Simulation summary

Crystal & Space group & Case & Theory & Remark & Ionization energy [eV] \\
\hline
InAlSb2 & R3m & (11-20) surface, 11.2 Å film & PBEsol & - & 4.7 \\
SrGeF & - & slab cut parallel to the (11$\bar{2}$0) plane, about 8 Å thick (on the ordered crystal's own axes), with Pb for the outermost Ge & HSE06 & doubtful & 3.5 \\
Rb2HgGeSe4 & I-4 & (100) surface, 7.7 Å film & PBEsol & - & 5.2 \\
Mg$_2$SiO$_4$(001) & Fddd, No. 70 & 5.4 Å film & PBEsol & - & 6.9 \\
ScIrO$_4$(001) & P2$_1$/c, No. 14 & 10.6 Å film & HSE06 & - & 6.2 \\
Tl$_2$GeF$_6$(110) & Fm$\bar{3}$m, No. 225 & 6.0 Å film & WC & - & 7.8 \\
InGa2AlP4 & P3m1 & (11-20) surface, 5.9 Å film & HISS & - & 6.4 \\
CaTiF$_6$(001) & Fm$\bar{3}$m, No. 225 & 12.3 Å film & r2SCAN+D3(BJ) & - & 9.7 \\
Rb$_2$TiCl$_4$Br$_2$(100) & I4/mmm, No. 139 & 14.3 Å film & r2SCAN+D3(BJ)-ATM & - & 7.0 \\
ScMoO$_4$F(110) & C2/m, No. 12 & 10.5 Å film & r2SCAN & - & 9.0 \\
La$_2$PtSe(11$\bar{2}$0) & P6$_3$/mmc, No. 194 & 6.2 Å film & vdW-DF2 & - & 3.4 \\
Hg$_2$ZnTe$_3$(010) & Cc, No. 9 & 13.5 Å film & N12 & - & 4.7 \\
Mg$_3$Hg$_2$Se$_5$(100) & I$\bar{4}$m2, No. 119 & 8.5 Å film & r2SCAN+rVV10 & - & 5.8 \\
AuCoO$_2$(11$\bar{2}$0) & R$\bar{3}$m, No. 166 & 10.0 Å film & HISS & - & 5.0 \\
GeSb2Te4 & Pbam & sheet, 1 layer & HSE06 & - & 4.4 \\
Bi$_2$SeO$_6$(110) & Ccce, No. 68 & 10.7 Å film & rVV10 & - & 6.7 \\